Calculated properties

monoclinic zirconium dioxide, As dopant on an O site (AsO), on the O site with 3 Zr neighbours at a mean 2.09 Å, net spin 1 μB at charge +6 and 0 μB at charge +5, in a metastable form at charge +5; DFT (r2SCAN) (remark: it has rearranged away from the named sites; one charge is never the lowest (negative U); an unsure charge correction); generalized coordinate change ΔQ, charge states +6/+5: 3.63 amu^½ Å; peak atomic displacement for the +6/+5 charge-state pair: 0.40 angstrom
amorphous InGaZnO4 (cooled at 3 K/ps), In atom (bonded to 5 O at 2.10 to 2.18 Å), defect-free, quenched sample 6; HSE06 on r2SCAN geometries (remark: such values missed their lab check, which had only other elements; a learned potential made the glass); C_Q(¹¹⁵In): 336 MHz